indium phosphide, V_P–Se_P center, charge +1, spin 1/2, about C1 symmetry, nucleus: P with 4 In at 2.55 to 2.56 Å, 2.56 Å from the atom with the most spin by HSE06 (remark: this charge is never the stable one; the isotropic part lacks core polarization) → isotropic ³¹P hyperfine coupling a 105 MHz, axial ³¹P hyperfine coupling b (A∥ = a + 2b) 15.8 MHz